Computed values

r²SCAN with a full core hole run on a-InGaZnO4 (low density, 5.53 g/cc), O atom (neighbours Ga at 1.86 Å (which has 4 O), Zn at 2.01 Å (3 O), Zn at 2.04 Å (4 O), In at 2.56 Å (6 O); 2.45 Å from the defect) at an O vacancy (charge +2; the missing O was bonded to 2 Ga and 2 Zn; nearest metals Zn at 2.1 Å, Ga at 2.3 Å, Ga at 2.4 Å, Zn at 2.4 Å and Ga at 2.9 Å), 1 eV broadening, energies calibrated against the measured ZnO peak (remark: not checked against measurements; a learned potential made the glass) finished: peak cross-section of the O K-edge absorption (1st of 2 peaks) = 1.07 Mb, peak cross-section of the O K-edge absorption (2nd of 2 peaks) = 0.64 Mb